Calculated properties

barium calcium bismuth oxide BaCa₄Bi₂O₂ (Pmm2) by DFT-PBEsol (remark: doubtful: the gap is so narrow that the bands may be inverted) => harmonic mean of the directional hole effective masses 0.159 m0
Zr-Pd-Sn compound ZrPdSn (P6₃mc) by PET-OMAD-S (machine-learned potential) => bulk elastic modulus 113 GPa
strontium aluminum selenide SrAl₂Se₄ (I422), at the lattice parameters of CaAl₂Se₄ by DFT-r2SCAN => computed E_gap 3.47 eV
Cs-Zn-Bi compound CsZn₄Bi₃ (P4/mmm) by DFT-PBEsol (remark: without LO-TO splitting) => highest Γ-point phonon frequency 162 cm^-1
scandium indium gallium nitride Sc₂InGa₃N₆ (Pm) by DFT-HSE06 => formation energy -0.63 eV atom⁻¹
Ba₂CrO₅STa (I4mm) by WC (remark: not the ground state; doubtful: it includes the strain energy of another functional's geometry) => formation energy -2.64 eV atom⁻¹
Heusler AlNi₂Ti by RPA@PBEsol (remark: doubtful: it includes the strain energy of another functional's geometry) => formation energy -0.59 eV atom⁻¹
Sr-Cu-Sn compound SrCuSn (P4/nmm) by DFT-r2SCAN => formation energy -0.45 eV atom⁻¹
PtS₂Se₂Sn (P3̄m1), biaxially strained by -2% in the (0001) plane by HSE06+D3(BJ) => computed direct gap E_g,dir 2.007 eV, strain energy 9.236 meV/atom, average in-plane stress (tensile positive) -3.580 GPa
CaNbSbO6 (Cm) by DFT-r2SCAN => atomic volume 13.8 Å^3/atom
Ag₂MgSiTe₄ (I4̄2m) by DFT-PBEsol => elastic stiffness constant C13 40.06 GPa, elastic stiffness constant C33 55.83 GPa, elastic stiffness constant C44 19.30 GPa, Poisson's ratio (Hill) 0.363, longitudinal sound velocity v_l (polycrystalline) 3.494 km s⁻¹, transverse wave speed c_T in a polycrystalline solid 1.618 km s⁻¹
lead tungsten oxide PbWO₃ (Pm3̄m) by TPSS => formation energy -1.56 eV atom⁻¹